Simulation summary

SevenNet-0+D3(BJ) (machine-learned potential) run on MgAl2S4 (magnesium thioaluminate) (#166), 2D sheet, 2-layer-thick film finished: cleavage energy = 0.29 J/m2